{"formula": "K2Co(CO3)2·4H2O", "sg": "P2_1/c", "case": "(10-2) surface, terminated by H over K, from the bulk band edges", "xc": "HSE", "E_vac − E_VBM [eV]": 5.5}
{"formula": "HfAs8O18", "sg": "C2/c", "case": "S atom occupying an O lattice site, Wyckoff position 8f (0.2, 0.44, 0.56), at the chemical potential limit most favorable to the defect", "xc": "r2SCAN with HSE06 band edges", "remark": "further charges may be stable", "formation energy with the Fermi level at midgap [eV]": 3.38}